DFT results

CuCo4Ti3 (R-3m) by DFT (r2SCAN) -> shortest Ti–Co bond length 2.45 Å, shortest Co–Cu bond length 2.56 Å
Ti2CsCl7 (P21/m) by r2SCAN+U+rVV10 -> shortest Ti–Cl bond length 2.27 Å, shortest Cs–Cl bond length 3.55 Å
Cu6MnGe2 (C2/m) by DFT (r2SCAN) -> shortest Cu–Ge bond length 2.37 Å, shortest Cu–Cu distance 2.51 Å, shortest Mn–Cu bond length 2.57 Å
RuNi2Ti (P4/mmm) by DFT (r2SCAN) -> shortest Ni–Ni distance 2.56 Å, shortest Ti–Ru bond length 2.56 Å
TlUSeS2 (Pmmn) by r2SCAN+rVV10 -> shortest U–Se bond length 2.66 Å, shortest U–S bond length 2.69 Å, shortest Tl–Se bond length 3.05 Å
InIr4Ti5 (P4/mmm) by DFT (r2SCAN) -> shortest Ti–Ir bond length 2.64 Å, shortest In–In distance 2.93 Å
Ni4SrSi2 (I4/mcm) by DFT (r2SCAN) -> shortest Ni–Ni distance 2.32 Å, shortest Ni–Si bond length 2.40 Å, shortest Sr–Ni bond length 2.92 Å
Ca6PN2 (C2/m) by DFT (r2SCAN) -> shortest Ca–N bond length 2.35 Å, shortest Ca–P bond length 2.85 Å
ZnPtNiTa (F-43m) by DFT (r2SCAN) -> shortest Ni–Zn bond length 2.65 Å, shortest Ta–Ni bond length 2.65 Å, shortest Ta–Pt bond length 2.65 Å
zirconium titanate (ZrTiO4) (P21212) by DFT (r2SCAN) -> shortest Ti–O bond length 1.89 Å, shortest Zr–O bond length 2.03 Å
Zn5Au2Pd (I4/mmm) by DFT (r2SCAN) -> shortest Pd–Zn bond length 2.64 Å, shortest Zn–Zn distance 2.64 Å, shortest Au–Zn bond length 2.69 Å
C7H6Cl3NO (P212121) by r2SCAN+rVV10 -> shortest C–H bond length 1.08 Å, shortest C–O bond length 1.22 Å, shortest C–N bond length 1.34 Å, shortest C–C distance 1.39 Å, shortest C–Cl bond length 1.76 Å
ReCrRbO6 (C2) by r2SCAN+U -> shortest Re–O bond length 1.82 Å, shortest Cr–O bond length 1.85 Å, shortest Rb–O bond length 2.88 Å
VTiC (Pnma) by DFT (r2SCAN) -> shortest V–C bond length 1.99 Å, shortest Ti–C bond length 2.09 Å
Zr3N (Cmme) by DFT (r2SCAN) -> shortest Zr–N bond length 2.24 Å, shortest Zr–Zr distance 3.12 Å
RhPd2Zn3 (P4/mmm) by DFT (r2SCAN) -> shortest Rh–Zn bond length 2.57 Å, shortest Pd–Zn bond length 2.61 Å